r²SCAN+rVV10 gives La2Pt2Te (space group P4/mbm) a colour CIELAB (L*) of 73, a colour CIELAB (a*) of 5, a colour CIELAB (b*) of 0.00 and a colour CIELAB (C*) of 5.
r2SCAN predicts that AlZn2ZrHf (space group Amm2, No. 38) has a colour CIELAB (L*) of 76, a colour CIELAB (a*) of 3, a colour CIELAB (b*) of -1 and a colour CIELAB (C*) of 3.